Within DFT (r2SCAN), DySCl [P21/c] is found to have an avg. Bader charge (Dy) of 2.03 e, an avg. Bader charge (S) of -1.27 e and an avg. Bader charge (Cl) of -0.76 e.

SrPdGa [P21/c] was studied in DFT (r2SCAN), where its imaginary part of the interband dielectric function at 3 eV equals 7.6 and its imaginary part of the interband dielectric function at 5 eV equals 4.2.

DyMg [Pm-3m] was studied in DFT (r2SCAN), where its real dielectric function ε<sub>1</sub>(633 nm) equals -1.9 and its Im(ε) at 633 nm equals 19.

SrNiIO₆ [C2] was studied in DFT (r2SCAN), where its volume magnetization μ<sub>0M</sub> equals 0.096 T.

Cs<sub>3</sub>Pm<sub>2</sub>TbSe<sub>6</sub> [C2/m] was studied in r2SCAN+rVV10, where its electron m* (∥ a) equals 0.44 m_0, its electron effective mass along [010] equals 0.44 m_0 and its m<sub>e</sub>* (⊥ ab) equals 0.59 m_0.

Within DFT (r2SCAN), Y5Ir2In4 [Pbam] is found to have a per-atom electron population of the occupied In(5p) states of 2.2 and an occupied In 5p band centre relative to E<sub>F</sub> of -2.18 eV.

Within DFT (r2SCAN), Au<sub>5</sub>Ge<sub>2</sub>Sb<sub>2</sub> [C2/m] is found to have an imaginary part of the interband dielectric function at 0.5 eV of 94, an imaginary part of the interband dielectric function at 0.75 eV of 61, an imaginary part of the interband dielectric function at 1 eV of 44, an imaginary part of the interband dielectric function at 1.25 eV of 35, an imaginary part of the interband dielectric function at 1.5 eV of 31 and an imaginary part of the interband dielectric function at 2 eV of 20.

Re3P4 [C2/m] was studied in DFT (r2SCAN) (remark: metallic, and in good metals electrons carry most of the heat), where its B/G ratio equals 1.30, its speed of sound (longitudinal) equals 5.95 km/s, its transverse sound velocity equals 3.66 km/s, its Debye velocity equals 4.04 km/s, its Debye temp. equals 493 K and its amorphous limit of the lattice thermal conductivity equals 1.2 W/m·K.